First-principles data

rev-vdW-DF2 gives Pt_Te point defect in suspended monolayer 2H-MoTe2 (remark: not checked against measurements) a formation energy when neutral (from fcc Pt and solid Te) of 2.14 eV.

detailed balance with unit sticking on rev-vdW-DF2 gives RhH(PF3)4 adsorbed on Si-terminated MnP-type RhSi(011) (axes b < a < c) (remark: this method missed its lab check on binding energies) a lg(k_des/s⁻¹) at T = 200 °C of 11.2, a lg(k_des/s⁻¹) at T = 300 °C of 12.3 and a lg(k_des/s⁻¹) at T = 400 °C of 13.0.

DFT-r2SCAN gives substitutional erbium in diamond-cubic Ge (Fd-3m, #227) a net atomic charge of Er from Bader analysis, defect charge state +1 of 1.53 e and a net atomic charge of Er from Bader analysis, defect charge state -1 of 1.61 e.

HSE06-D3(BJ)//r2SCAN+rVV10 gives the reaction O-H* + Ru(EtCp)2 → O-Ru(EtCp)* + EtCpH (Ru(EtCp)2 = bis(ethylcyclopentadienyl)ruthenium) at a full inhibitor layer of (dimethylamino)trimethylsilane (bound by SiMe3(NMe2) + H* → SiC3H9* + C2H7N; 2.5 per nm²) on amorphous HfO2 with 6.7×10¹⁴ OH/cm² (1.19 nm² cell) (remark: not checked against measurements; an unconfirmed saddle; one patch of a glass that a learned potential made) an apparent activation energy relative to the separated reactants of 2.38 eV, an activation barrier relative to the adsorbed state of 3.39 eV and a ΔETS, inhibited minus uninhibited surface, each at its best site of 1.66 eV.

r2SCAN+rVV10 predicts that the reaction N-H* + BCl3 → N-BCl2* + HCl on a-Si3N4 slab terminated by NH2 (4.3 nm⁻²) and NH (4.3 nm⁻²) (1.16 nm² cell) (remark: not checked against measurements; its edge-sharing tetrahedra may be unusually reactive; one patch of a glass that a learned potential made; the slab has a lower form) has a reaction energy between isolated reactants and isolated products of -0.54 eV.

CCSD(T)//ωB97X-D3(BJ) gives the gas-phase dissociative electron attachment e⁻ + Si(OMe)(OEt) → Si(OEt) + OCH3⁻ (remark: not checked against measurements) a 0 K thermochemical limit for the reaction of 3.27 eV.

r2SCAN+rVV10 predicts that the reaction O-H* + Mo(MeCp)(CO)2(NO) → O-Mo(CO)2(NO)* + MeCpH (Mo(MeCp)(CO)2(NO) = dicarbonyl(methylcyclopentadienyl)(nitrosyl)molybdenum) on Cu2O(100) surface bearing 5.6 bridging OH groups per nm², representing the native oxide of copper (1.43 nm² cell) has a H–C separation at the saddle point for the bond that forms of 1.32 angstrom, a Mo–O separation at the saddle point for the bond that forms of 2.15 angstrom, a dTS(O–H) of the bond cleaved in the reaction of 1.29 angstrom, a Mo-C interatomic distance at the TS geometry (min. of 5 bonds broken in the reaction) of 2.47 angstrom, a longest molybdenum–carbon distance in the transition state among the 5 such bonds broken in the reaction of 3.10 angstrom and a lower bound on ν_imag of the transition state of 1029 cm⁻¹.

LAK on r2SCAN geometries predicts that a Ga atom (neighbours O at 1.87, 1.92, 1.99 and 2.21 Å; nearest metal Ga at 2.89 Å; 1.8 Å from the defect) with the most spin in its sphere at an O vacancy (charge +1; the missing O was bonded to 2 Ga and 1 Zn; nearest metals Ga at 1.8 Å, Zn at 2.0 Å, Ga at 2.7 Å, Ga at 3.5 Å and Ga at 3.6 Å) in amorphous Ga-Zn oxide (Ga:Zn = 1:1) (remark: a learned potential made the glass; this form is never the stable one in HSE06) has a s-channel spin population in the atom's projector augmented-wave sphere of 0.138 electrons, a spin-up minus spin-down p occupancy of the atom's PAW sphere of 0.111 electrons and a d contribution to the atomic spin moment inside the PAW sphere of 0.001 electrons.

HSE06 on r2SCAN geometries predicts that an In atom (bonded to 6 O; 2.79 Å from the defect) at interstitial H (charge +1; as a hydroxyl; nearest metals In at 2.4 Å, In at 2.4 Å, In at 2.8 Å, In at 2.9 Å and In at 3.3 Å) in amorphous In2O3 (a-In2O3) (remark: such values missed their lab check, which had only other elements; a learned potential made the glass) has a ¹¹⁵In quadrupolar coupling constant C_Q of -142 MHz.

ωB97X-D3(BJ) predicts that the gas-phase reaction Si(CH3)3(N(CH3)2) + Si(O)(OSiH3)2 → Si(CH3)3(OSi(OSiH3)2(N(CH3)2)) (second reactant: a molecular model of a silanone, which is an Si=O; surface modeled: silica) has a ΔS_rxn at 298 K and 1 bar of -187.7 J/(mol K) and a ZPE contribution to the enthalpy of reaction of 8.1 kJ/mol.

RPBE//rev-vdW-DF2 predicts that HBr on the Si/Ti-terminated C54 TiSi2(131) surface (a < b < c setting) (remark: the same calculation in rev-vdW-DF2 missed its lab check; some starts fell apart, so it may be short-lived) has a ΔE_ads (negative for stable adsorption) of 0.24 eV.

B2GP-PLYP-D3(BJ)//ωB97X-D3(BJ) gives the dissociation of BCl2(OH) into BCl(OH) and Cl in the gas phase (remark: not checked against measurements) a BDE at 0 K of 5.06 eV.

PW6B95-D3(BJ)//ωB97X-D3(BJ) gives the reactant complex of the gas-phase protolysis WH2Cp2 + HCl → WH2CpCl + CpH (singlet) (remark: not checked against measurements) an enthalpy at 298 K with respect to the infinitely separated reactants of -33.6 kJ/mol.

DD-r2SCAN predicts that Ga on Al's site in α-Al2O3 (R-3c) (net spin 1 μB at charge -1 and 0 μB at charge -2) (remark: one charge is never the lowest (negative U)) has a trap level Et − Ev (-1/-2) of 8.43 eV and a trap depth Ec − Et (-1/-2) of 1.72 eV.

DFT-HSE06 predicts that a Fe_Si center in 4H-SiC (4H polytype, hexagonal (h) Si site, charge -1, 5 unpaired electrons) has an on-site IFC of Fe (softest axis) of 18.1 eV/Å², an on-site force constant of Fe along the intermediate principal axis of 18.6 eV/Å² and a Fe self-force constant along the stiffest principal axis of 18.6 eV/Å².

B2GP-PLYP-D3(BJ)//ωB97X-D3(BJ) gives the gas-phase dissociative electron attachment e⁻ + AsH2(OtBu) → AsH(OtBu)⁻ + H (remark: not checked against measurements) a 0 K thermochemical limit for the reaction of 1.87 eV.

DFT-PBEsol predicts that a N_i center in LuSi (Cmcm) (remark: not checked against measurements) has a formation energy relative to the most stable N site in the extreme Lu-rich limit, where a native defect has zero formation energy of 0.76 eV, a formation energy relative to the most stable N site in the extreme Si-rich limit, where a native defect has zero formation energy of 0.00 eV and a formation energy above that of the most favorable N site, for chemical potentials at the middle of their allowed range of 0.00 eV.

DFT-r2SCAN predicts that Cl on the Co site at the Σ11 (113)[1-10] symmetric tilt grain boundary of fluorite-structured CoSi2 (1.07 solute atoms per nm²) (remark: not checked against measurements) has a lowest segregation energy relative to the same kind of site in bulk CoSi2 (negative if bound) of -0.91 eV.

DFT (LDA) gives polar Pca2₁ ZrO2 with cation-site fractions of 6.25% In and 6.25% Nb (stress-free, one quasi-random Zr28In2Nb2O64 cell, lowest unconstrained path found for polarization reversal in 32 formula units) (remark: not checked against measurements; its saddle is one of uniform reversal) a polarisation switching barrier of 34.4 meV per formula unit.

ωB97M-V with measured sublimation enthalpies predicts that the reaction Ru(acac)2(CO)2(g) + 6 HCOOH(g) → Ru(s) + 18 CO(g) + 13 H2(g) (acac: acetylacetonate) (remark: this method missed its lab check) has a ΔH_298K for the reaction of 14.81 eV.

CCSD(T) with measured sublimation enthalpies gives the reaction MoO2I2(g) + 2/3 NH3(g) → Mo(s) + 1/3 N2(g) + O2(g) + 2 HI(g) a ΔH_298K for the reaction of 4.89 eV.

G0W0 from r2SCAN + r2SCAN relaxation energies predicts that Sb on Ga's site in GaAl7N8 (Cm) (an ordered alloy) (remark: an unsure finite-size correction; a charge may not be stable; the host's gap may be too narrow; not converged with the cell's size; not checked against measurements) has a trap level Et − Ev (+2/+1) of 3.43 eV.

scalar-relativistic r2SCAN gives an isolated neutral N–Ga atom pair (lowest electronic state found, positive if the Ga end is positive) a dipole moment at R = 0.4 Å of -0.33 D, a dipole moment at R = 0.45 Å of -0.80 D, a dipole moment at R = 0.5 Å of -0.96 D, a dipole moment at R = 0.6 Å of -0.96 D, a dipole moment at R = 0.7 Å of -0.66 D and a dipole moment at R = 0.8 Å of -0.12 D.

DFT-r2SCAN gives an O vacancy near the interface of amorphous SiO2 on amorphous InGaZnO4 (model 2) (2.3 Å into the amorphous InGaZnO4 from interface 1) (remark: one site in one model; shallow levels aren't counted; the defect moves or rebonds away from this site; a lower structure may be missing) a thermodynamically stable charge state for all Fermi levels in the gap of amorphous InGaZnO4 of 2 e.

HSE06 on r2SCAN geometries gives GaAs (F-43m) (in tension along [221], other stresses relaxed) (remark: the same calculation in r2SCAN missed its lab check) an ideal strength in tension, estimated at the strain where the r2SCAN stress peaks of 13.3 GPa.

DD-r2SCAN predicts that V_O–V_O in quartz-type GeO2 (in its lowest form at each charge) (remark: not checked against measurements) has an algebraically smallest eigenvalue of Pij, the elastic dipole tensor, in the 0 charge state (positive if the crystal expands) of -10.1 eV, an intermediate eigenvalue of the elastic dipole tensor in charge state 0 (positive for lattice expansion) of -2.8 eV and a largest eigenvalue of the defect force-dipole tensor at charge 0 (positive when the defect expands the lattice) of -0.8 eV.

PBEsol on rescaled r2SCAN geometries predicts that H bound to the Ta vacancy in Ta2AlC (P6_3/mmc) (remark: not checked against measurements) has a common logarithm of the vacancy content per matrix atom that puts half of the H in H–vacancy complexes at 100 °C of -4.4, a common logarithm of the vacancy content per matrix atom that puts half of the H in H–vacancy complexes at 400 °C of -2.6 and a common logarithm of the vacancy content per matrix atom that puts half of the H in H–vacancy complexes at 800 °C of -1.8.

ωB97M-V/SMD//B3LYP-D4 gives the aqueous cleavage of the Si-N bond of Si(NH2)3-NHSiH3 (a cluster model of silicon nitride) by NH2O⁻ (3 further explicit waters, etchant at 1 mol/L, associative path) (remark: this method missed its lab check) a complexation free energy at 25 °C (reactant complex minus separated reactants) of 16.9 kJ/mol, a Gibbs free energy change at 25 °C from the separated reactants to transition state 1 (Si-O bond-forming step) of 44.4 kJ/mol, a free energy of intermediate 1 (adduct) at 25 °C with respect to the separated reactants of 27.4 kJ/mol, a ΔG of TS2 vs. separated reactants (H transfer, 25 °C) of 60.0 kJ/mol, a relative Gibbs energy of the adduct INT2 (25 °C, separated reactants as zero) of 59.8 kJ/mol and a relative Gibbs energy of the post-reaction complex (25 °C, separated reactants as zero) of -2.9 kJ/mol.

DFT-r2SCAN predicts that amorphous oxide of indium and yttrium, metal atomic ratio 5:1 (remark: a learned potential made the glass; not checked against measurements; sensitive to soft modes) has an ionic part of the static dielectric constant of 12.0.

r2SCAN-D4//ωB97X-D3(BJ) gives the gas-phase ion-pair formation e⁻ + MgCp(SMe) → MgCp⁺ + SMe⁻ + e⁻ (remark: not checked against measurements) a 0 K thermochemical limit for the reaction of 8.04 eV.

DD-PBE0 predicts that interstitial H in amorphous Ga-Zn-O with an Ga/Zn atomic ratio of 1/2 (156-atom sample no. 1) (remark: a learned potential made the glass; not checked against measurements) has a thermodynamic transition level (+1/-1) below EC (most favorable site per charge state, only hydride configurations at q = -1) of 0.24 eV and an E_CBM − ε(+1/-1), each charge state in its own ground-state site of 0.24 eV.

r2SCAN+rVV10 predicts that H2O adsorbate on non-crystalline InGaZnO4 with an areal density of 6.9 OH groups per nm² (coverage 0.86 per nm², intact) (remark: one small patch, and a learned potential made the glass; the surface is metastable, as it has a lower form) has a d_min(O_ads-Ga_surf) of 2.19 angstrom, a shortest H···O hydrogen-bond distance in O-H···O, adsorbate as donor of 1.62 angstrom and a largest-magnitude change in O-H bond length on adsorption (signed) of 0.044 angstrom.